Simulation summary

Task: estimate the r2SCAN+rVV10 on rescaled r2SCAN geometries result for a hydrogen interstitial defect in TaC in #225 (most stable site, H next to 1 C, H taken from H2 gas) (remark: not checked against measurements).
Answer: solution energy without ZPE correction 2.14 eV and solution energy with zero-point vibrational energy (ZPVE) evaluated at the r2SCAN level 2.30 eV

Q: What does transition-state theory on rev-vdW-DF2//r2SCAN+rVV10 give for the reaction HfI4 → HfI3* + I* on NH2/NH-terminated amorphous Si3N4 (4.3 NH2/nm², 4.3 NH/nm²) (1.16 nm² cell, gas at 10 Pa) (remark: this method missed its lab check on sticking probabilities; includes a surface proton's move; its edge-sharing tetrahedra may be unusually reactive; one patch of a glass that a learned potential made; the saddle may be that of another motion; the slab has a lower form; with estimated vibrations)?
A: The base-10 logarithm of the unimolecular rate constant from the adsorbed state in s⁻¹ at 250 °C is -4.0.

Task: estimate the RPBE on r2SCAN geometries result for amorphous Ti42C17N41 with one Ti atom replaced by Be (mean over sites) (remark: not checked against measurements; a learned potential made the glass).
Answer: substitutional formation energy referenced to bulk Be and bulk Ti 1.80 eV

Task: estimate the HSE06 on r2SCAN geometries result for an O atom (bonded to 2 In, 1 Ga and 1 Zn at 1.86 to 2.34 Å) in amorphous indium gallium zinc oxide with an atomic ratio of In:Ga:Zn = 5:1:6 (defect-free, quenched sample 4) (remark: such values missed their lab check; a learned potential made the glass).
Answer: oxygen-17 quadrupolar coupling C_Q -3.20 MHz